Relaxed structures from a DFT study of Mg on Al's site at the perfect basal screw dislocation in AlN (P63mc)

They can include metastable forms and reference structures, such as a clean host or a free molecule. Learned potentials proposed many of the starting structures, and made any amorphous part.

The defect in the dipole's cell (Al287MgN288, net moment 1 μB), relaxed in r2SCAN:
576
Lattice="16.2484 -14.9327 1.5532 16.1962 14.9327 -1.5536 0 0 12.4276" pbc="T T T"
N 22.726 7.175 -0.648
Al 10.129 7.762 -0.601
Al 20.933 7.77 -0.475
N 20.937 9.668 -0.453
N 20.93 4.705 -0.375
Al 11.942 5.281 -0.387
N 11.927 7.178 -0.439
N 17.327 7.181 -0.366
Al 15.533 7.766 -0.359
N 15.534 9.661 -0.359
Al 11.938 10.223 -0.448
Al 17.328 10.254 -0.353
N 15.539 4.688 -0.282
Al 17.33 5.285 -0.294
N 17.322 12.15 -0.281
Al 15.53 12.737 -0.255
N 11.927 2.191 -0.164
Al 20.905 2.808 -0.236
N 17.319 2.199 -0.126
Al 15.53 2.791 -0.135
N 15.557 -0.295 0.114
N 20.919 -0.309 0.143
Al 17.341 0.301 0.082
Al 11.959 0.289 0.158
Al 22.677 0.313 0.188
N 3.772 2.201 0.188
Al 29.048 2.794 0.208
Al 15.558 -2.193 0.261
N 11.963 -2.796 0.358
Al 20.946 -2.207 0.357
N 10.2 -0.307 0.352
N 25.401 2.165 0.372
Al 10.176 -2.192 0.505
Al 7.441 2.788 0.518
N 10.163 -5.266 0.63
Al 22.75 -4.689 0.602
N 22.731 -2.8 0.552
N 7.439 4.684 0.579
Al 25.444 5.282 0.621
N 26.381 -5.267 0.926
Al 6.534 -4.669 0.937
N 9.213 7.172 0.936
Al 23.641 7.771 0.88
N 6.521 -2.77 0.966
Al 26.386 -2.281 1.015
N 26.458 -0.402 1.029
Al 23.659 2.781 1.038
N 23.66 4.683 0.979
Al 9.224 5.271 0.95
N 20.023 7.187 1.094
Al 12.839 7.758 1.124
N 12.843 9.648 1.112
Al 20.026 10.254 1.118
N 28.186 -2.819 1.206
Al 4.731 -2.198 1.178
N 9.177 2.187 1.235
N 12.848 4.687 1.193
Al 20.023 5.293 1.179
N 14.634 7.174 1.195
Al 18.228 7.771 1.18
N 18.23 9.666 1.192
Al 14.634 10.246 1.197
Al 6.48 0.324 1.309
N 18.232 4.696 1.266
Al 14.64 5.278 1.257
N 14.634 12.142 1.281
Al 18.226 12.739 1.281
N 4.719 -0.301 1.38
Al 28.182 0.304 1.447
N 14.628 2.196 1.436
N 20.004 2.2 1.362
Al 12.839 2.792 1.375
Al 18.22 2.798 1.404
N 31.775 -0.297 1.451
Al 1.118 0.301 1.471
N 14.641 -12.739 1.689
Al 18.239 -12.135 1.707
N 12.874 -0.301 1.727
N 18.246 -0.295 1.661
Al 14.652 0.296 1.65
Al 20.026 0.308 1.658
N 18.255 -10.237 1.847
N 14.66 -2.786 1.832
Al 18.251 -2.194 1.823
N 23.645 -0.323 1.806
N 28.128 2.188 1.755
Al 4.681 2.806 1.782
N 12.87 -10.246 1.934
Al 14.661 -9.651 1.864
Al 20.046 -9.642 1.929
N 14.656 -7.755 1.921
Al 18.252 -7.162 1.93
N 18.255 -5.267 1.916
Al 14.659 -4.681 1.916
N 20.042 -2.786 1.917
Al 12.867 -2.197 1.883
Al 9.222 0.273 1.899
N 6.436 2.177 1.939
N 20.047 -7.749 2.014
Al 12.862 -7.163 1.995
N 12.866 -5.272 2.003
Al 20.05 -4.682 1.983
Al 26.353 2.818 1.955
N 9.237 -2.776 2.104
Al 23.663 -2.199 2.108
N 26.381 4.708 2.12
Al 6.504 5.27 2.121
N 9.237 -7.752 2.179
Al 23.668 -7.17 2.228
N 23.676 -5.265 2.187
Al 9.248 -4.677 2.2
N 7.453 -5.26 2.465
Al 25.468 -4.676 2.47
Al 7.454 -2.188 2.507
Al 22.727 5.281 2.542
N 22.725 7.18 2.456
Al 10.131 7.762 2.505
N 25.457 -2.758 2.559
N 10.156 4.682 2.55
Al 20.933 7.772 2.631
N 3.82 -2.782 2.731
N 7.501 -0.293 2.716
N 22.679 2.183 2.719
N 20.931 4.705 2.731
Al 11.942 5.28 2.72
N 11.928 7.175 2.669
N 17.328 7.18 2.741
Al 15.534 7.765 2.748
N 15.536 9.66 2.749
N 20.936 9.669 2.654
Al 11.937 10.236 2.659
Al 29.089 -2.205 2.792
Al 10.152 2.796 2.776
N 15.54 4.688 2.825
Al 17.331 5.285 2.813
Al 17.329 10.254 2.755
N 17.325 12.15 2.826
Mg 25.383 0.307 2.916
N 11.927 2.191 2.942
Al 20.915 2.808 2.873
Al 15.533 12.738 2.853
N 2.025 -0.295 2.996
N 29.096 -0.305 2.961
Al 3.806 0.31 2.981
Al 30.876 0.297 3.026
N 17.321 2.199 2.981
Al 15.531 2.791 2.972
N 17.338 -12.734 3.236
N 15.559 -0.294 3.221
Al 17.344 0.302 3.191
Al 15.55 -12.139 3.257
N 20.946 -0.3 3.256
Al 11.958 0.289 3.265
Al 22.704 0.332 3.287
N 3.772 2.201 3.293
Al 29.056 2.803 3.32
N 15.562 -10.242 3.401
Al 17.353 -9.646 3.407
N 17.352 -2.781 3.386
Al 15.559 -2.192 3.368
N 20.955 -10.229 3.482
Al 11.967 -9.638 3.512
N 17.352 -7.751 3.476
Al 15.558 -7.163 3.473
N 15.561 -5.269 3.471
Al 17.354 -4.678 3.46
N 11.962 -2.797 3.465
Al 20.955 -2.199 3.467
N 10.2 -0.308 3.459
N 25.408 2.339 3.531
N 11.956 -7.745 3.557
Al 20.958 -7.166 3.582
N 20.963 -5.267 3.554
Al 11.959 -4.689 3.564
Al 10.176 -2.194 3.612
Al 7.441 2.788 3.624
Al 10.155 -7.17 3.721
N 10.162 -5.269 3.738
Al 22.756 -4.672 3.715
N 22.746 -2.771 3.67
N 7.439 4.684 3.685
Al 25.445 5.259 3.733
N 22.752 -7.762 3.756
N 26.386 -5.273 4.032
Al 6.535 -4.671 4.045
N 9.213 7.171 4.042
Al 23.644 7.763 3.988
N 6.521 -2.771 4.073
N 23.642 4.717 4.092
Al 9.224 5.271 4.056
Al 26.423 -2.173 4.185
Al 23.673 2.82 4.153
N 20.024 7.187 4.201
Al 12.838 7.761 4.23
N 12.843 9.651 4.219
Al 20.025 10.255 4.225
N 28.198 -2.813 4.314
Al 4.731 -2.199 4.285
N 9.177 2.186 4.341
N 12.848 4.686 4.3
Al 20.025 5.293 4.286
N 14.633 7.174 4.302
Al 18.229 7.771 4.287
N 18.23 9.666 4.299
Al 14.634 10.247 4.304
Al 6.48 0.324 4.416
N 18.233 4.697 4.373
Al 14.64 5.279 4.363
N 14.638 12.142 4.39
Al 18.226 12.74 4.388
N 4.719 -0.301 4.486
N 26.519 -0.332 4.461
N 14.628 2.196 4.542
N 20.006 2.203 4.468
Al 12.839 2.792 4.481
Al 18.222 2.798 4.51
N 31.783 -0.295 4.558
Al 1.123 0.302 4.577
Al 28.218 0.305 4.565
N 14.647 -12.735 4.793
Al 18.24 -12.134 4.812
N 12.874 -0.302 4.834
N 18.255 -0.293 4.767
Al 14.653 0.295 4.757
Al 20.037 0.312 4.77
N 14.66 -2.786 4.938
Al 18.255 -2.192 4.93
N 28.164 2.21 4.868
Al 4.681 2.806 4.888
N 12.871 -10.236 5.039
N 18.255 -10.236 4.952
Al 14.663 -9.647 4.97
Al 20.047 -9.641 5.035
N 14.659 -7.752 5.027
Al 18.254 -7.161 5.037
N 18.257 -5.266 5.022
Al 14.659 -4.681 5.023
N 20.046 -2.782 5.023
Al 12.867 -2.198 4.99
N 23.753 -0.28 4.988
Al 9.222 0.273 5.005
N 6.436 2.177 5.045
N 20.048 -7.747 5.119
Al 12.864 -7.162 5.102
N 12.867 -5.27 5.11
Al 20.053 -4.679 5.09
Al 26.382 2.833 5.054
N 9.236 -2.777 5.211
Al 23.688 -2.183 5.232
Al 6.504 5.269 5.227
N 9.24 -7.761 5.289
Al 23.668 -7.17 5.334
N 23.676 -5.268 5.292
Al 9.247 -4.679 5.307
N 26.384 4.718 5.26
N 7.453 -5.263 5.573
Al 25.47 -4.68 5.57
Al 7.454 -2.188 5.614
N 22.724 7.185 5.571
Al 10.132 7.76 5.611
N 25.457 -2.786 5.667
N 10.156 4.681 5.657
Al 22.725 5.287 5.654
Al 20.931 7.773 5.739
N 3.821 -2.782 5.838
N 7.501 -0.293 5.823
N 22.67 2.188 5.825
N 20.93 4.709 5.842
Al 11.943 5.28 5.826
N 11.928 7.174 5.775
N 17.328 7.18 5.848
N 20.935 9.671 5.762
Al 11.935 10.24 5.762
Al 29.096 -2.195 5.898
Al 25.484 0.288 5.912
Al 10.152 2.795 5.882
N 15.54 4.689 5.932
Al 17.331 5.285 5.919
Al 15.533 7.766 5.855
N 15.535 9.66 5.856
Al 17.328 10.254 5.861
N 17.326 12.15 5.934
N 11.927 2.19 6.049
Al 20.912 2.811 5.982
Al 15.534 12.738 5.961
N 2.026 -0.294 6.105
N 29.132 -0.3 6.088
Al 3.808 0.31 6.089
Al 30.894 0.301 6.141
N 17.32 2.199 6.086
Al 15.531 2.791 6.078
N 17.343 -12.733 6.343
N 15.56 -0.295 6.327
Al 17.346 0.302 6.296
Al 15.555 -12.137 6.363
N 20.955 -0.297 6.366
Al 11.958 0.289 6.371
Al 22.72 0.331 6.405
N 3.774 2.201 6.401
Al 29.071 2.802 6.426
N 15.563 -10.24 6.507
Al 17.355 -9.646 6.513
N 17.352 -2.781 6.491
Al 15.559 -2.193 6.474
N 20.955 -10.229 6.588
Al 11.972 -9.638 6.626
N 17.353 -7.751 6.583
Al 15.559 -7.162 6.581
N 15.561 -5.268 6.577
Al 17.355 -4.677 6.567
N 11.962 -2.797 6.572
Al 20.958 -2.196 6.574
N 10.2 -0.308 6.566
N 25.411 2.193 6.594
N 11.959 -7.744 6.665
Al 20.959 -7.166 6.688
N 20.964 -5.267 6.66
Al 11.959 -4.689 6.671
Al 10.176 -2.194 6.719
Al 7.441 2.787 6.731
Al 10.156 -7.17 6.825
N 10.162 -5.269 6.845
Al 22.758 -4.671 6.818
N 22.747 -2.77 6.775
N 7.438 4.683 6.791
Al 25.447 5.286 6.844
N 22.751 -7.764 6.861
N 26.387 -5.276 7.137
N 9.212 7.168 7.147
Al 23.641 7.773 7.098
Al 6.534 -4.671 7.151
N 6.521 -2.771 7.18
N 23.66 4.694 7.195
Al 9.223 5.269 7.162
Al 26.403 -2.191 7.264
Al 23.666 2.796 7.254
N 20.022 7.188 7.309
Al 12.837 7.762 7.335
N 12.84 9.654 7.324
Al 20.025 10.255 7.333
N 28.187 -2.801 7.418
Al 4.731 -2.199 7.392
N 9.177 2.186 7.448
N 12.848 4.686 7.406
Al 20.022 5.295 7.394
N 14.632 7.175 7.408
Al 18.228 7.771 7.394
N 18.23 9.667 7.407
Al 14.632 10.247 7.41
N 26.438 -0.31 7.461
Al 6.48 0.324 7.524
N 18.231 4.697 7.481
Al 14.639 5.279 7.47
N 14.632 12.143 7.496
Al 18.226 12.739 7.496
N 4.718 -0.301 7.595
Al 28.193 0.293 7.641
N 14.627 2.195 7.648
N 20 2.202 7.573
Al 12.839 2.791 7.588
Al 18.218 2.798 7.616
N 31.79 -0.296 7.675
Al 1.126 0.302 7.688
N 14.663 -12.731 7.905
Al 18.242 -12.134 7.92
N 12.874 -0.301 7.94
N 18.252 -0.294 7.873
Al 14.652 0.295 7.862
Al 20.035 0.311 7.873
N 14.66 -2.786 8.044
Al 18.254 -2.193 8.035
N 28.155 2.196 7.965
Al 4.681 2.805 7.996
N 18.255 -10.236 8.059
Al 14.668 -9.647 8.079
Al 20.047 -9.642 8.141
N 14.66 -7.752 8.135
Al 18.254 -7.162 8.143
N 18.257 -5.267 8.129
Al 14.659 -4.681 8.13
N 20.045 -2.784 8.127
Al 12.867 -2.197 8.096
N 23.727 -0.292 8.119
Al 9.222 0.273 8.112
Al 26.376 2.802 8.145
N 12.878 -10.237 8.152
N 20.048 -7.749 8.224
Al 12.864 -7.163 8.211
N 12.867 -5.271 8.219
Al 20.052 -4.681 8.195
N 6.436 2.177 8.153
N 9.237 -2.776 8.318
Al 23.677 -2.19 8.343
Al 6.503 5.267 8.333
N 9.238 -7.748 8.401
Al 23.667 -7.173 8.439
N 23.674 -5.271 8.398
Al 9.248 -4.677 8.413
N 26.376 4.689 8.352
N 7.453 -5.258 8.682
Al 25.468 -4.685 8.671
Al 7.455 -2.188 8.721
N 22.726 7.178 8.675
Al 10.131 7.755 8.715
N 25.455 -2.785 8.763
N 10.155 4.682 8.764
Al 22.727 5.278 8.757
Al 20.932 7.771 8.846
N 3.82 -2.782 8.947
N 7.502 -0.293 8.93
N 22.661 2.182 8.928
N 20.93 4.707 8.947
Al 11.943 5.279 8.933
N 11.929 7.174 8.881
N 20.937 9.669 8.869
Al 11.931 10.235 8.869
Al 29.088 -2.2 9.002
Al 25.437 0.274 8.982
Al 10.152 2.796 8.989
N 15.538 4.689 9.039
Al 17.329 5.286 9.026
N 17.327 7.181 8.955
Al 15.532 7.766 8.961
N 15.534 9.661 8.963
Al 17.327 10.254 8.968
N 17.321 12.151 9.041
Al 20.905 2.81 9.086
Al 15.528 12.737 9.067
N 2.025 -0.295 9.217
N 29.1 -0.304 9.18
Al 3.807 0.31 9.198
Al 30.875 0.297 9.24
N 11.928 2.191 9.156
N 17.318 2.199 9.193
Al 15.529 2.791 9.185
N 15.557 -0.295 9.433
Al 17.342 0.301 9.4
N 17.346 -12.733 9.452
Al 15.559 -12.137 9.473
N 20.938 -0.303 9.474
Al 11.959 0.289 9.478
Al 22.697 0.325 9.522
N 3.774 2.2 9.509
Al 29.061 2.795 9.529
N 15.566 -10.241 9.618
Al 17.356 -9.646 9.621
N 17.351 -2.783 9.597
Al 15.558 -2.193 9.58
N 20.954 -10.23 9.695
Al 11.968 -9.647 9.729
N 17.354 -7.752 9.69
Al 15.559 -7.163 9.688
N 15.561 -5.269 9.685
Al 17.354 -4.679 9.673
N 11.963 -2.796 9.679
Al 20.95 -2.201 9.68
N 10.2 -0.307 9.673
N 25.397 2.182 9.687
N 11.954 -7.751 9.772
Al 20.956 -7.17 9.795
N 20.96 -5.273 9.766
Al 11.96 -4.687 9.779
Al 10.177 -2.193 9.826
Al 7.441 2.788 9.839
Al 10.157 -7.163 9.935
Al 22.752 -4.681 9.924
N 22.738 -2.782 9.88
N 7.438 4.685 9.9
Al 25.445 5.276 9.944
N 22.75 -7.768 9.967
N 10.163 -5.266 9.953
N 26.385 -5.282 10.24
Al 23.642 7.768 10.203
Al 6.534 -4.669 10.259
N 6.521 -2.77 10.287
N 23.658 4.689 10.3
Al 9.225 5.27 10.271
N 9.214 7.171 10.256
Al 26.392 -2.207 10.36
Al 23.655 2.793 10.355
N 20.022 7.187 10.416
Al 12.837 7.759 10.441
N 12.84 9.651 10.429
Al 20.025 10.254 10.439
N 28.179 -2.805 10.525
Al 4.731 -2.198 10.5
N 26.417 -0.321 10.516
N 12.847 4.687 10.514
Al 20.022 5.294 10.5
N 14.632 7.175 10.515
Al 18.228 7.771 10.501
N 18.23 9.667 10.513
Al 14.632 10.246 10.517
Al 6.481 0.325 10.63
N 9.177 2.187 10.556
N 18.231 4.697 10.587
Al 14.64 5.279 10.577
N 14.627 12.144 10.603
Al 18.225 12.739 10.602
N 4.719 -0.301 10.702
Al 28.166 0.288 10.736
N 19.996 2.201 10.68
Al 12.839 2.792 10.695
Al 18.216 2.799 10.723
N 31.771 -0.297 10.78
Al 1.116 0.301 10.795
N 14.627 2.196 10.756
N 14.653 -12.735 11.009
Al 18.241 -12.135 11.029
N 12.874 -0.301 11.047
N 18.242 -0.296 10.979
Al 14.652 0.296 10.97
Al 20.02 0.309 10.977
Al 18.25 -2.195 11.142
N 28.143 2.188 11.068
Al 4.681 2.806 11.104
N 18.255 -10.237 11.168
Al 14.664 -9.65 11.185
Al 20.047 -9.643 11.249
N 14.657 -7.755 11.242
N 18.254 -5.269 11.236
Al 14.659 -4.682 11.237
N 14.66 -2.787 11.152
N 20.039 -2.79 11.233
Al 12.867 -2.196 11.203
N 23.705 -0.301 11.206
Al 9.222 0.273 11.219
N 12.872 -10.243 11.257
N 20.047 -7.751 11.332
Al 12.862 -7.166 11.317
Al 18.252 -7.163 11.251
N 12.866 -5.274 11.325
Al 20.049 -4.685 11.302
N 6.436 2.178 11.26
Al 26.368 2.799 11.251
N 9.237 -2.775 11.425
Al 23.663 -2.204 11.444
Al 6.504 5.268 11.443
N 9.24 -7.756 11.504
Al 23.664 -7.181 11.545
N 23.668 -5.283 11.502
Al 9.247 -4.675 11.521
N 26.372 4.684 11.453
N 7.453 -5.261 11.787
Al 25.459 -4.704 11.771
Al 7.454 -2.187 11.828
N 25.44 -2.811 11.853
N 10.155 4.683 11.872
Al 22.728 5.274 11.865
N 7.502 -0.292 12.037
Al 25.393 0.277 12.035
N 22.661 2.177 12.031
N 3.819 -2.782 12.053
Al 29.081 -2.21 12.109
Al 10.152 2.796 12.097
N 2.023 -0.295 12.32
N 29.07 -0.309 12.286
Al 3.806 0.31 12.303
Al 30.866 0.297 12.351
N 17.339 -12.734 12.559
Al 15.551 -12.14 12.579
N 15.562 -10.244 12.724
Al 17.354 -9.648 12.728
N 17.35 -2.783 12.706
N 20.955 -10.229 12.803
Al 11.964 -9.649 12.835
N 17.352 -7.753 12.797
Al 15.558 -7.164 12.795
N 15.56 -5.27 12.792
Al 17.353 -4.679 12.781
N 11.953 -7.753 12.879
Al 20.955 -7.171 12.903
N 20.956 -5.276 12.875
Al 11.96 -4.687 12.884
Al 10.156 -7.164 13.04
N 22.751 -7.764 13.078
